Calculated properties

Formula, Symmetry, Case, Functional, Remark, Result
Sc₆VTe₂, "P6̄2m, #189", -, PBEsol, -, density 4.859 g/cc; avg. NN distance r_NN 2.827 Å; unit-cell edge length a 7.585 Å; c 3.950 Å; mean bond length between the V site and its 6 nearest neighbours 2.658 Å
Na₂CuClBr₂, "P3m1, #156", -, GW (G0W0@PBE), -, calculated smallest valence-to-conduction band gap at the same k-point 2.735 eV
Li₃Ag₅O₄, "C2/m, #12", -, r2SCAN, -, heat of formation -0.78 eV atom⁻¹
Y₂AlN₃, "P6₃mc, #186", -, PBEsol, -, density 4.458 g/cc; avg. NN distance r_NN 2.064 Å; unit-cell edge length a 3.619 Å; c 16.21 Å; mean bond length between the Y site and its 4 nearest neighbours 2.213 Å
Sc5InN6, P4/mmm, -, PBEsol, -, cell volume per atom 11.4 A^3/atom
La₃ScAl₂O₉, "Cmmm, #65", -, MACE-MPA-0 (machine-learned potential), -, cell volume per atom 11.9 A^3/atom
ordered Hf₀.₈Zr₀.₂S₂, -, "2D sheet, uniaxial strain ε_yy = +3%, y in-plane and ⊥ shortest lattice vector", WC, -, EA 5.20 eV
ordered W₀.₂₅Mo₀.₇₅STe, "Pm, #6", "(001) biaxial strain, ε = +1%", r2SCAN+D3(BJ), -, cell volume per atom 21.9 A^3/atom
ordered Hf₀.₅Zr₀.₅N, "P3̄m1, #164", -, r2SCAN, -, density 10.07 g/cc; avg. NN distance r_NN 2.282 Å; unit-cell edge length a 3.170 Å; c 5.640 Å; mean bond length between the Zr site and its 6 nearest neighbours 2.371 Å
InBNP, "P6̄m2, #187", -, rev-vdW-DF2, -, N(E) within ~0.2 eV of E_F 0.864 states/eV per atom
ZrGeSi2O8, C2/m, "+2.4% biaxial strain in the (001) plane, other dimensions held", PBEsol, -, hole effective mass (harmonic mean over directions) 1.540 m_0; strain energy per atom 19.15 meV per atom; mean in-plane stress σ_∥ (positive = tensile) 13.07 GPa
ScAlO3, R3c, +0.8% biaxial strain in the (0001) plane, rigid-ion Morse (force field), -, strain energy per atom 1.914 meV per atom; mean in-plane stress σ_∥ (positive = tensile) 3.778 GPa
ordered In₀.₅GaAl₀.₅S₃, "R3, #146", -, RPBE, -, CBM effective mass 0.12 m_0
CuZnSe₂, "Pmc2₁, #26", cell parameters taken from CuZnS₂, PBE, -, avg. NN distance r_NN 2.291 Å; mean bond length between the Se site and its 4 nearest neighbours 2.314 Å
Se, "C2/m, #12", -, LDA, doubtful, N(E) within ~0.2 eV of E_F 0.385 states/eV per atom
TaNbN2, Pmmn, -, WC, -, N(E) within ~0.2 eV of E_F 0.428 states/eV per atom
Ga₄Al₂SbPAs₄, "C2, #5", "(001) biaxial strain, ε = +2%", PBEsol, -, unit-cell edge length a 5.827 Å; b 17.42 Å; c 5.605 Å; density 4.585 g/cc; avg. NN distance r_NN 2.462 Å; minimum distance from Ga to its nearest neighbors 2.421 Å
TiSi, "Cmmm, #65", -2% axial strain in the [001] direction, r2SCAN+rVV10, -, cell volume per atom 14.2 A^3/atom
CaF2-type NiSi₂, -, -, PBEsol, -, N(E) within ~0.2 eV of E_F 0.295 states/eV per atom; mean magnitude of the group velocity on the Fermi surface 6.607 10⁵ m/s
BiScAl₂O₆, "P2₁/c, #14", -, PBE0+D3(BJ), -, calculated bandgap energy 3.68 eV
MoAs, "I4₁md, #109", -, PBEsol, -, lowest zone-center optical phonon frequency (negative if imaginary) 124.9 1/cm
Ta₂NbN₃, "P6̄, #174", -, LDA, -, cell volume per atom 11.0 A^3/atom
Ga₂AlSb₃, "P3m1, #156", -, PBEsol, -, cell volume per atom 28.8 A^3/atom
SmLaCrGa₆, "F4̄3m, #216", -, LDA, -, N(E) within ~0.2 eV of E_F 1.527 states/eV per atom; spin polarisation near the Fermi level 74.34 %; largest on-site spin moment 5.852 μB